First-principles data

We ran PET-MAD (a learned potential) on a Σ3(111) grain boundary in Mo, second form, with O in hole 1 and found that its segregation energy per point defect is -2.46 eV, its grain boundary energy is 1.01 J/m² and its grain-boundary free volume is 0.321 Å.

When a (11-22) grain boundary in Ru with S in hole 2 and its roomy atom taken out is calculated with LDA (VASP, on a learned potential's structure), the segregation energy per point defect is -2.00 eV and the grain boundary energy is 0.245 J/m².

We ran r2SCAN (VASP, on a learned potential's structure, cutoff ev: 450, mesh ang: 56) on Cu Σ11(113) GB + V_Cu (tight site, 2× cell) and found that its segregation energy per point defect is -0.0147 eV and its grain boundary energy is 1.23 J/m².

We ran DFT-r2SCAN on the Σ11(113) boundary of molybdenum with C solute in interstice 1 and found that its segregation energy per point defect is -2.84 eV, its grain boundary energy is 0.662 J/m², its grain-boundary free volume is 0.352 Å and its specific resistance is 0.8811 fΩ m².